First-principles data

formula & symmetry & system & functional & remark & result \\
\hline
AlAs & F-43m & B migration by the interstitial mechanism, zinc-blende, charge +1 & r²SCAN & - & ΔEm for 3D migration 0.33 eV \\
3C-carborundum & F-43m, cubic & In_i migration, triply positive & r²SCAN & - & ΔEm for 3D migration 3.60 eV \\
zircon-type hafnium orthosilicate & - & Ar_i migration, net charge 0 & RPA+ on HSE06's orbitals & In this method r2SCAN's two structures are level within 0.03 eV, so they probably aren't its own minimum and saddle, and its own barrier may be higher; this method missed its lab check & migration energy along the [0 0 1] direction 0.02 eV \\
rutile titania & - & F_i migration, singly positive & RPA+ on HSE06's orbitals & At the highest saddle the closed shell isn't the lowest electronic state; this method missed its lab check & migration energy along the [1 -1 0] direction 2.47 eV \\
C40 niobium disilicide & P6222, hexagonal & Si vacancy hopping, path: the easiest & r2SCAN on a learned potential's paths & - & migration barrier 0.46 eV \\
θ-aluminium oxide & C2/m, monoclinic & Fe_i migration, singly positive, unpaired electrons: 3 & r²SCAN & - & migration energy along [0 1 0] 0.24 eV; Em in the (2 0 -1) plane (upper bound) 2.42 eV; upper bound on the 3D migration barrier 2.54 eV \\
monoclinic hafnium dioxide & - & Na_i migration, singly positive & RPA+ on r2SCAN's orbitals & this method missed its lab check & migration energy barrier Em within the (-1 0 2) plane 2.76 eV \\
cuprite dicopper oxide & Pn-3m, cubic & K_i migration, singly positive & HSE06 & - & ΔEm for 3D migration 0.18 eV \\
zincblende zinc(II) sulfide & - & O_i migration, net charge 0 & HSE06 & this method missed its lab check & ΔEm for three-dimensional migration 1.69 eV \\
Ru & P63/mmc & Re migration by the vacancy mechanism, hcp, on Ru's site, paired with a vacancy of Ru & r²SCAN & - & ΔEm for 3D migration 2.40 eV; highest transition state energy for dopant hopping 2.40 eV; activation energy of the diffusion coefficient 5.27 eV; vacancy formation energy (Evf) 2.89 eV; binding energy between a solute atom and a vacancy (positive if favourable) 0.02 eV \\
Nb3S4 & P63/m & S migration by the vacancy mechanism, path: the easiest & r2SCAN on a learned potential's paths & - & migration barrier 2.20 eV \\
Sr2Sb2O7 & Imma & Sr migration by the interstitial mechanism, charge: 2, path: the easiest & HSE06 on a learned potential's paths & - & migration barrier 0.20 eV \\
zinc(II) oxide & - & C_i migration, net charge +4 & r²SCAN & this method missed its lab check & migration energy barrier Em within the (0 0 1) plane 1.48 eV \\
bixbyite indium sesquioxide & - & Mn_i migration, triply positive, unpaired electrons: 4 & r²SCAN & r2SCAN's barrier changed by +0.40 eV from the smaller supercell to the larger, so it may not be converged in the cell's size; this method missed its lab check & ΔEm for three-dimensional migration 0.82 eV \\
KZnP & P63/mmc & P migration by the vacancy mechanism, charge: -3, path: the easiest & r2SCAN on a learned potential's paths & - & migration barrier 1.83 eV \\
ordered zincblende In0.5Ga0.5As & - & Li_i migration, singly positive & RPA+ on HSE06's orbitals & The program warned of gap_may_close & migration energy barrier Em within the (0 0 1) plane 0.53 eV \\
YPd2Si & Pnma & Pd migration by the interstitial mechanism, path: the easiest & r2SCAN on a learned potential's paths & - & migration barrier 0.30 eV \\
zircon-type ZrSiO4 & I41/amd, tetragonal & Au_i migration, singly negative & HSE06 & - & migration energy along [0 0 1] 0.42 eV \\
α-quartz germanium oxide & - & Li_i migration, singly positive & RPA+ on r2SCAN's orbitals & this method missed its lab check & migration energy along the [0 0 1] direction 0.19 eV \\
zinc telluride & - & Li_i migration, singly positive & HSE06 & - & ΔEm for 3D migration 0.34 eV \\
wurtzite beryllia & P63mc, hexagonal & In_i migration, triply positive & HSE06 & In r2SCAN a form with the displaced host atom further from the guest, or the host further rearranged, lies up to 0.2 eV below the lowest compact form & 2D migration barrier in the (0 0 1) plane 2.39 eV \\
Ga2O3 & - & Zn migration by the interstitial mechanism, β-phase, charge +2 & RPA+ on r2SCAN's orbitals & this method missed its lab check & migration energy along the [0 1 0] direction 0.62 eV \\
bulk 2H-molybdenum(IV) sulfide & - & Na_i migration, singly positive & r²SCAN & r2SCAN's barrier changed by -0.16 eV from the smaller supercell to the larger, so it may not be converged in the cell's size; this method missed its lab check & migration energy barrier Em within the (0 0 1) plane 1.18 eV \\
indium(III) phosphide & - & S_i migration, net charge 0 & RPA+ on r2SCAN's orbitals & - & ΔEm for three-dimensional migration 0.99 eV \\
germanium & - & Sn_i migration, doubly positive & RPA+ on HSE06's orbitals & The program warned of gap_may_close & ΔEm for three-dimensional migration 1.19 eV \\
MgCdTe2 & R3m & Mg migration by the vacancy mechanism, charge: 2, path: the easiest & r2SCAN+rVV10 on a learned potential's paths & - & migration barrier 0.80 eV \\
aluminium nitride & - & S–vacancy pair moving on the N sublattice, doubly positive & r²SCAN & The guest and the vacancy have formal charges of one sign, so they may repel, and be kept together only by the definition & 2D migration barrier in the (0 0 1) plane 4.79 eV; highest transition state energy for dopant hopping 4.07 eV; upper bound on the 3D migration barrier 4.85 eV \\
ordered zincblende Si0.5Ge0.5 & - & S_i migration, net charge 0 & HSE06 & The program warned of excitonic_instability at the lowest form or on the highest hop, so an electronic state may not be the lowest; At the highest saddle the closed shell isn't the lowest electronic state & ΔEm for three-dimensional migration 1.82 eV \\
gallium(III) arsenide & - & N_i migration, net charge 0, unpaired electrons: 1 & RPA+ on HSE06's orbitals & The program warned of gap_may_close and lost_moment & ΔEm for three-dimensional migration 1.23 eV \\
platinum & - & Pd–vacancy pair moving on the Pt sublattice & r²SCAN & - & ΔEm for 3D migration 1.18 eV; highest transition state energy for dopant hopping 1.03 eV; activation energy of the diffusion coefficient 1.80 eV; vacancy formation energy (Evf) 0.58 eV; binding energy between a solute atom and a vacancy (positive if favourable) -0.03 eV \\
monoclinic zirconium oxide & - & Zn_i migration, net charge 0 & r²SCAN & this method missed its lab check & energy barrier E_mig for migration at least along [0 1 0] 2.67 eV \\
zirconium orthogermanate & I41/a, tetragonal & Zr_i migration, ion charge: 4, path: the easiest & r2SCAN on a learned potential's paths & - & migration barrier 3.22 eV \\